Relaxed structures from a DFT study of interstitial K in Mg3CdTe4 (P-43m)

They can include metastable forms and reference structures, such as a clean host or a free molecule. Learned potentials proposed many of the starting structures, and made any amorphous part.

A periodic cell (Cd6KMg18Te24, net moment 1 μB), relaxed in HSE06:
49
Lattice="6.4584 -6.4584 6.4584 6.4584 -6.4584 -6.4584 6.4584 12.9167 0" pbc="T T T"
Te 8.085 -4.856 -4.854
Te 8.065 1.67 -4.794
Te 11.286 4.839 -4.772
Mg 6.403 -3.29 -3.3
Mg 9.743 0.036 -3.302
Mg 12.876 3.207 -3.199
Mg 9.675 6.479 -3.212
Mg 9.478 -6.603 -3.029
Mg 13.067 -3.029 -3.04
Te 8.353 -1.907 -1.955
Te 4.715 1.75 -1.731
Te 11.282 -4.822 -1.628
Te 11.225 1.661 -1.604
Te 8.098 4.835 -1.65
Te 11.235 8.129 -1.618
Te 11.279 -11.265 -1.545
Te 14.612 -1.476 -1.45
Te 14.383 4.755 -1.454
Cd 6.743 -0.311 -0.267
Mg 3.057 3.393 -0.161
Mg 9.717 -3.238 0.026
Mg 9.688 3.31 0.041
Cd 6.488 6.448 -0.016
Mg 9.606 9.676 0.037
Cd 6.452 12.869 0.001
Cd 12.875 -6.413 0.056
Mg 16.159 -3.216 0.068
Cd 12.86 0.112 0.082
Mg 16.131 3.232 0.074
Cd 12.82 6.539 0.075
K 4.972 1.47 1.5
Te 8.041 -4.761 1.635
Te 11.24 -1.57 1.644
Te 4.852 4.818 1.595
Te 11.245 -8.051 1.668
Te 14.523 1.681 1.715
Te 11.248 4.892 1.703
Te 8.041 8.072 1.672
Te 4.631 -1.735 1.772
Te 8.179 1.808 1.757
Mg 9.622 -6.398 3.227
Mg 12.869 -3.168 3.224
Mg 6.376 -3.225 3.254
Mg 9.701 0.101 3.253
Mg 12.869 3.272 3.271
Mg 9.684 6.534 3.288
Te 7.965 -1.49 4.743
Te 8.085 -8.087 4.818
Te 11.294 1.663 4.895

A periodic cell (Cd6KMg18Te24, charge +1), relaxed in DD-RSH-CAM:
49
Lattice="6.4584 -6.4584 6.4584 6.4584 -6.4584 -6.4584 6.4584 12.9167 0" pbc="T T T"
Te 8.057 -4.826 -4.84
Te 11.3 -1.597 -4.84
Te 8.084 1.652 -4.802
Te 11.287 4.844 -4.775
Mg 6.402 -3.264 -3.25
Mg 9.711 0.036 -3.253
Mg 12.875 3.204 -3.212
Mg 9.675 6.466 -3.203
Mg 9.503 -6.602 -3.067
Mg 13.072 -3.054 -3.065
Te 8.203 -1.759 -1.756
Te 4.813 1.646 -1.651
Te 11.273 -11.234 -1.605
Te 11.271 -4.812 -1.609
Te 11.251 1.631 -1.607
Te 8.085 4.832 -1.631
Te 11.261 8.103 -1.614
Te 14.634 -1.519 -1.503
Te 14.441 4.739 -1.505
Cd 6.627 -0.172 -0.198
Mg 3.065 3.407 -0.147
Cd 19.334 -0.017 -0.017
Mg 9.689 3.272 -0.005
Cd 6.484 6.503 -0.025
Mg 9.642 9.687 -0.012
Cd 12.886 -6.43 0.058
Mg 9.698 -3.244 0.054
Mg 16.174 -3.219 0.067
Cd 12.884 0.06 0.076
Mg 16.135 3.207 0.073
Cd 12.847 6.486 0.068
Te 4.79 -1.637 1.613
K 4.853 1.607 1.602
Te 8.097 1.658 1.613
Te 11.26 -8.076 1.663
Te 8.074 -4.809 1.656
Te 11.263 -1.626 1.661
Te 14.533 1.657 1.71
Te 11.23 4.838 1.685
Te 8.08 8.117 1.657
Mg 9.652 -6.454 3.239
Mg 6.412 -3.23 3.211
Mg 12.919 -3.202 3.236
Mg 9.708 0.059 3.215
Mg 12.886 3.26 3.259
Mg 9.693 6.524 3.251
Te 7.986 -1.513 4.725
Te 11.258 1.664 4.847
Te 14.534 4.839 4.829

A periodic cell (Cd6KMg18Te24, net moment 1 μB), relaxed in DD-RSH-CAM:
49
Lattice="6.4584 -6.4584 6.4584 6.4584 -6.4584 -6.4584 6.4584 12.9167 0" pbc="T T T"
Cd 12.909 6.434 -6.413
Te 8.181 -4.867 -4.844
Te 11.293 -1.735 -4.795
Te 8.108 1.613 -4.847
Te 11.3 4.815 -4.764
Mg 6.578 -3.234 -3.266
Mg 9.685 -0.033 -3.254
Mg 12.918 3.183 -3.217
Mg 9.655 6.445 -3.231
Mg 9.567 -6.59 -3.078
Mg 13.161 -3.072 -3.066
Te 4.632 1.766 -1.847
Te 4.817 -4.803 -1.715
Te 11.278 -4.773 -1.707
Te 11.252 1.625 -1.655
Te 11.324 -11.263 -1.57
Te 8.101 -1.588 -1.625
Te 8.097 4.792 -1.645
Te 14.649 -1.486 -1.451
Te 14.455 4.757 -1.518
Cd 5.268 -1.121 -1.136
Mg 3.093 3.352 -0.121
Mg 9.574 9.59 -0.054
Mg 9.701 -9.698 0.047
Cd 12.854 -6.395 -0.025
Mg 9.688 -3.181 -0.038
Mg 16.198 -3.24 0.044
Mg 9.742 3.277 0.004
Cd 6.471 6.364 0.049
Cd 12.833 6.52 -0.003
Cd 12.872 0.104 0.071
K 5.339 1.264 1.278
Te 8.066 -4.783 1.549
Te 11.313 -8.088 1.629
Te 11.293 -1.627 1.625
Te 14.54 1.686 1.701
Te 11.285 4.89 1.662
Te 8.067 8.02 1.668
Te 4.615 -1.849 1.752
Te 8.36 1.837 1.827
Mg 9.576 -6.478 3.125
Mg 6.466 -3.264 3.225
Mg 12.947 -3.229 3.175
Mg 9.774 0.033 3.26
Mg 12.843 3.237 3.254
Mg 9.732 6.503 3.283
Te 8.012 -1.533 4.747
Te 14.493 4.826 4.809
Te 11.34 1.606 4.92

A periodic cell (Cd6KMg18Te24, charge -1), relaxed in DD-RSH-CAM:
49
Lattice="6.4584 -6.4584 6.4584 6.4584 -6.4584 -6.4584 6.4584 12.9167 0" pbc="T T T"
Cd 12.9 6.429 -6.348
Te 8.185 -4.851 -4.81
Te 8.116 1.604 -4.842
Te 11.263 4.783 -4.759
Mg 9.724 -0.056 -3.252
Mg 12.958 3.19 -3.256
Mg 6.557 -3.192 -3.218
Mg 9.662 6.453 -3.233
Mg 13.14 -3.115 -3.106
Mg 9.548 -6.578 -3.013
Te 4.6 1.961 -1.9
Te 11.279 -4.754 -1.713
Te 11.278 1.653 -1.688
Te 8.105 4.808 -1.653
Te 11.291 8.069 -1.71
Te 8.171 -1.575 -1.614
Te 14.634 -1.507 -1.498
Te 17.756 1.595 -1.527
Te 14.394 4.77 -1.488
Cd 5.186 -1.211 -1.248
Mg 3.251 -3.135 -0.126
Mg 3.106 3.383 -0.09
Mg 9.699 -9.669 0.01
Cd 12.842 -6.385 -0.04
Mg 16.179 -3.254 0.018
Mg 9.685 -3.192 -0.024
Cd 12.898 0.128 0.029
Mg 9.733 3.266 -0.02
Cd 6.506 6.399 0.056
Cd 12.83 6.542 0.07
K 5.354 1.083 1.144
Te 11.308 -8.084 1.599
Te 8.117 -4.824 1.62
Te 11.317 -1.594 1.575
Te 8.133 8.1 1.588
Te 14.547 1.703 1.691
Te 4.877 4.726 1.651
Te 11.234 4.878 1.661
Te 8.357 1.807 1.802
Te 4.557 -1.932 2.006
Mg 12.958 -3.181 3.142
Mg 9.762 -0.011 3.242
Mg 12.791 3.218 3.237
Mg 9.659 -6.524 3.279
Mg 6.484 -3.326 3.302
Mg 9.698 6.532 3.256
Te 8.01 -1.53 4.77
Te 14.369 4.816 4.801
Te 11.31 1.573 4.903

A periodic cell (Cd6KMg18Te24, net moment 1 μB), relaxed in DD-RSH-CAM:
49
Lattice="6.4584 -6.4584 6.4584 6.4584 -6.4584 -6.4584 6.4584 12.9167 0" pbc="T T T"
Te 8.089 -4.853 -4.852
Te 8.069 1.674 -4.791
Te 11.282 4.835 -4.768
Mg 6.405 -3.291 -3.3
Mg 9.742 0.035 -3.302
Mg 12.875 3.207 -3.198
Mg 9.674 6.479 -3.212
Mg 9.479 -6.6 -3.029
Mg 13.063 -3.029 -3.04
Te 8.36 -1.914 -1.962
Te 4.711 1.755 -1.729
Te 8.101 4.83 -1.653
Te 11.28 -4.818 -1.63
Te 11.22 1.664 -1.608
Te 11.23 8.133 -1.622
Te 11.275 -11.26 -1.549
Te 14.614 -1.482 -1.455
Te 14.389 4.752 -1.459
Cd 6.747 -0.314 -0.269
Mg 3.058 3.392 -0.159
Mg 9.716 -3.238 0.026
Mg 9.686 3.308 0.042
Cd 6.487 6.448 -0.016
Mg 9.607 9.678 0.038
Cd 6.451 12.869 0
Cd 12.876 -6.414 0.055
Mg 16.159 -3.216 0.069
Cd 12.86 0.11 0.081
Mg 16.13 3.232 0.075
Cd 12.821 6.538 0.075
K 4.974 1.469 1.498
Te 8.046 -4.757 1.64
Te 11.236 -1.574 1.648
Te 4.85 4.814 1.597
Te 11.242 -8.055 1.673
Te 14.527 1.685 1.719
Te 11.244 4.888 1.707
Te 8.045 8.077 1.676
Te 4.626 -1.734 1.777
Te 8.178 1.814 1.763
Mg 9.624 -6.397 3.228
Mg 12.868 -3.169 3.225
Mg 6.375 -3.223 3.253
Mg 9.698 0.102 3.251
Mg 12.869 3.272 3.271
Mg 9.683 6.534 3.288
Te 7.971 -1.495 4.74
Te 8.09 -8.09 4.814
Te 11.289 1.667 4.89
